First-principles data

| formula | system | method | remark | result |
|---|---|---|---|---|
| one Ni atom on free-standing monolayer 1H-MoSe2 with O in place of one Se of the upper face | - | rev-vdW-DF2 on r2SCAN+rVV10 geometries | the same calculation in r2SCAN+rVV10 missed its lab check; the path crosses beside the opening | energy relative to the free atom (at the transition state for passing through) -1.78 eV; energy relative to an adatom on the pristine sheet (at the transition state for passing through) 1.23 eV |
| Mo(110), with half a layer of O in threefold hollows (2×1) | reaction Hf(NMe2)4 → HfC6H18N3* + C2H6N* (Hf(NMe2)4 = tetrakis(dimethylamido)hafnium), 1.12 nm² cell | r2SCAN+rVV10 | not checked against measurements | reaction energy (from the separated reactants to the adsorbed products, with the surface annealed) -3.51 eV |